Simulation summary

| crystal | space group | system | theory | average outward movement of the atoms coordinating the defect site [Å] | max. displacement of host atoms [Å] |
|---|---|---|---|---|---|
| Al3 As5 Ga2 | P1 | point defect Al_{Ga}^{0} (site 1 of 2), supercell of 30 atoms | DFT (PBEsol) | -0.005 | 0.006 |